Computed values

| formula | space group | system | functional | remark | result |
|---|---|---|---|---|---|
| sapphire (Al₂O₃) | - | nitrogen–gallium complex (N_{O}–Ga_{Al}), charge +4, C1 symmetry | r²SCAN | - | average distance between the defect N atom and 2 neighboring O atoms 1.381 Å; total spin magnetic moment 1 Bohr magnetons |
| monoclinic Ga₂O₃ | - | nitrogen–magnesium complex (N_{O}–Mg_{Ga}), charge +3, at a 6-fold site of Ga and a 3-fold site of O, C1 symmetry | RPBE at r2SCAN's lattice | - | average distance between the defect N atom and 2 neighboring O atoms 1.361 Å |
| monoclinic HfO₂ | No. 14 | nitrogen–calcium complex (N_{O}–Ca_{Hf}), charge +3, at a 3-fold site of O, C1 symmetry | HSE06 at r2SCAN's lattice | the structure may be metastable in r2SCAN | N–O separation averaged over 2 neighbours of the defect's nitrogen atom (96-site supercell, single-k-point sampling) 1.391 Å |
| ordered Hf₀.₅Zr₀.₅O₂ | No. 7 | nitrogen–aluminum complex (N_{O}–Al_{Zr}), polar orthorhombic phase, Hf and Zr in alternate (001) planes, charge +3, at a 3-fold site of O, C1 symmetry | r²SCAN | - | average distance between the defect N atom and 2 neighboring O atoms 1.350 Å; average distance between the defect Al atom and 3 neighboring O atoms 1.825 Å; total spin magnetic moment 1 Bohr magnetons |
| cubic Sc2O3 | Ia-3 | N on O's site next to a vacancy of Sc, charge +1, C1 symmetry | RPBE at r2SCAN's lattice | - | average distance between the defect N atom and 2 neighboring O atoms 1.379 Å |